Within r²SCAN+rVV10, the reaction C=C + HF → C(F)-CH of one molecule with one C=C bond in hydrogenated amorphous carbon with 36 atomic percent hydrogen (simulated as C96H54) (at one 1.35 Å bond picked for a low transition state, with the attacked C bonded to 3 C, and the double bond's other C to 3 C at angles of 109° and 115° to the bond, at the transition state) (remark: the glass is a bond-switching model) is found to have a Bader charge on the attacked C atom of 0.01 e, a Bader charge of the double bond's other C of -0.04 e, an AIM charge on the fluorine atom from the reactant molecule of -0.79 e and a transferred-H Bader charge of 0.18 e.